tetragonal (P42/nmc) HfO2 with Ga on 9.38% of the cation sites and V on 9.38% of the cation sites, stress-free, one quasi-random Hf26Ga3V3O64 cell / r²SCAN (remark: the same calculation in r2SCAN+rVV10 missed its lab check; the tetragonal cell is distorted, and is tetragonal only on average) / mean static k value at fixed strain: 27.5 / minimum principal static dielectric constant (clamped, constant strain): 17.6 / intermediate principal value of the clamped static dielectric tensor: 27.6 / largest eigenvalue of the static dielectric tensor at fixed strain: 37.2
interstitial N$_{2}$ in a-InGaZnO with In:Ga:Zn = 1:4:1, averaged over sites bordering voids / HSE06 (relaxed in HSE06) + transition-state theory with r²SCAN prefactors (remark: a learned potential made the glass; not checked against measurements; a lower hop is often missed; one hop doesn't show how mobile it is) / log10 k for the minimum-barrier hop of N$_{2}$ to a new site (k in s⁻¹), q = 0, at 100 °C: -13.3 / log10 k for the minimum-barrier hop of N$_{2}$ to a new site (k in s⁻¹), q = 0, at 250 °C: -5.9 / log10 k for the minimum-barrier hop of N$_{2}$ to a new site (k in s⁻¹), q = 0, at 400 °C: -1.8
zinc-blende GaAs, complex of a beryllium substitutional on gallium and a sulfur substitutional on arsenic, charge 0, C3v symmetry, local vibrational mode: the 2nd highest of 2 / PBEsol at r²SCAN's lattice / ω$_{harm}$ (64-site cell, 1 k-point): 392 cm^-1
adsorbate-free Rh(111), band of the symmetric Rh-Al stretch of Al bonded to two C and three Rh (mixed with the motion of the slab's own bonds; one mode per cell) at the reacting site before the step Cl* + AlMe2* → AlMe2Cl (earlier: AlMe2Cl monomer dissociates at its bond to Cl), 1.0 nm² surface cell / r²SCAN+rVV10 (remark: such values missed their lab check in r2SCAN+rVV10) / harmonic frequency: 304 cm^-1 / harmonic band position after H → D exchange: 290 cm^-1
AlN(0001), with three F for every four top Al atoms, after replacing 6.0 N per nm² by 3 F each, reaction N(surface) + 3 HF(g) → 3 F(surface) + NH3(g), 1.00 nm² cell / RPA@PBEsol//r²SCAN+rVV10 (remark: not checked against measurements; a rebuilt layer, which a real surface needn't reach; the polar slab has an unscreened field) / coverage-averaged reaction energy, 0 → this coverage: -4.09 eV
amorphous indium zinc oxide with an atomic In:Zn ratio of 2:1, O atom (neighbours In at 2.10 Å (which has 3 O), In at 2.10 Å (5 O), In at 2.24 Å (6 O); 2.3 Å from the defect) at an O vacancy (charge 0; the missing O was bonded to 4 In; nearest metals In at 1.4 Å, In at 2.0 Å, In at 2.4 Å, In at 2.8 Å and Zn at 3.7 Å) / r²SCAN ΔSCF (remark: not checked against measurements; a learned potential made the glass) / O 1s core-level shift (CLS) from the mean O binding energy in the pristine film: -0.16 eV
Au in Fm$\bar{3}$m, helium interstitial at the 60-degree dislocation with a 1/2⟨110⟩ Burgers vector, dislocation with b = 1/2⟨110⟩ lying along ⟨110⟩ in the (111) slip plane, defect–image distance 8.7 Å along the line / GGA-PBEsol / d$_{NN}$(He) in the bulk: 2.14 angstrom / Löwdin charge of He in the bulk: 0.04 e
C in Fd-3m, Ge on C's site next to interstitial C, charge +1, spin 1/2, about C1 symmetry, nucleus: C with 4 C at 1.47 to 1.58 Å, 2.24 Å from the atom with the most spin, mean of 2 alike / PBEsol on HSE06 geometries / A$_{iso}$(¹³C): 17.9 MHz / ¹³C anisotropic hyperfine parameter b (A∥ = a + 2b): 2.85 MHz / spin density integrated over the atom's Voronoi cell: 0.021 electrons
zinc-blende BN, complex of a carbon substitutional on boron and a sulfur substitutional on nitrogen, lowest-energy configuration for each charge state / HSE06 (remark: not checked against measurements) / lowest principal value of the defect elastic dipole, q = +1, Fermi energy at the valence-band maximum (expansion positive): 19.3 eV / intermediate principal value of the elastic dipole tensor (positive = expansive) for charge state +1, Fermi level at the VBM: 19.3 eV / maximum eigenvalue of the elastic dipole tensor P$_{ij}$ for q = +1 and E$_{F}$ = E$_{VBM}$ (positive = expansive): 31.6 eV
amorphous In-Ga-Zn oxide (In:Ga:Zn = 2:3:1), O atom (bonded to 2 In and 1 Ga; 3.28 Å from the defect) at an O vacancy (charge 0; the missing O was bonded to 2 In and 2 Ga; nearest metals Ga at 1.7 Å, In at 1.9 Å, Ga at 2.6 Å, In at 2.7 Å and Ga at 3.6 Å) / LAK on r²SCAN geometries (remark: such values missed their lab check; a learned potential made the glass) / ¹⁷O quadrupolar coupling constant C_Q: 5.00 MHz
isolated Al adatom on H-terminated 4H-SiC(0001) (one H per topmost Si), adsorption only, no surface reaction / GGA-PBEsol (remark: the same calculation in r2SCAN+rVV10 missed its lab check) / energy released on adsorbing a free atom from vacuum (positive if exothermic): 0.62 eV
H$_{2}$O$_{2}$* → 2 OH* step on Mo(110) bearing an adlayer of 12.5 CO/nm², supercell area of 1.12 nm² / r²SCAN+rVV10//rev-vdW-DF2 (remark: the same calculation in rev-vdW-DF2 missed its lab check on clean surfaces' barriers; no saddle was found on the path) / barrier along the proposed path, relative to the adsorbed reactant: 0.00 eV / highest energy on the proposed pathway, referenced to products adsorbed on separate slabs: 5.40 eV